DFT results

With PBEsol, of the electrons alone, at long wavelengths, we obtain for Sr₃TiNb₂O₁₀ [Cmcm] an optical index n of 2.331 and a refractive index anisotropy (Δn) of 0.123.
With optB86b-vdW, we obtain for HgBr [C2/m] a net spin moment of 0.0 μB/atom.